Calculations on O4SSr(100) surface [Cmcm] with DFT-r2SCAN yield a VBM depth below vacuum of 7.44 eV.
Calculations on Ga2N4SnZn(010) surface [Pc] with DFT-r2SCAN yield a VBM depth below vacuum of 5.72 eV.
Calculations on S2Sc2Te(011) surface [Immm] with DFT-r2SCAN yield a VBM depth below vacuum of 5.78 eV.
Calculations on LaRbSe2(10-14) surface [R-3m] with r2SCAN+rVV10 yield a VBM depth below vacuum of 4.77 eV.
Calculations on ordered Mg0.5Hg0.5Te(110) surface [I-42d] with r2SCAN+rVV10 yield a VBM depth below vacuum of 5.61 eV.
With r2SCAN+rVV10, we obtain for the (110) surface of InAlP2 [I-42d] a VBM depth below vacuum of 5.76 eV.
Calculations on Al2C2Ca(01-11) surface [P-3m1] with DFT-r2SCAN yield a VBM depth below vacuum of 3.29 eV.
Calculations on the (011) surface of MnMoO4 [Cmcm] with r2SCAN+U yield a VBM depth below vacuum of 6.56 eV.
With DFT-r2SCAN, we obtain for the (001) surface of SrAl2C2 [Pnma] a VBM depth below vacuum of 2.49 eV.
Calculations on F6MgNi2(10-11) surface [P-31m] with r2SCAN+U+rVV10 yield a VBM depth below vacuum of 8.13 eV.
With r2SCAN+rVV10, we obtain for F6Na3Sc(01-12) surface [R-3] a VBM depth below vacuum of 7.97 eV.
With DFT-r2SCAN, we obtain for the (001) surface of GaVO4 [C2/m] a VBM depth below vacuum of 8.57 eV.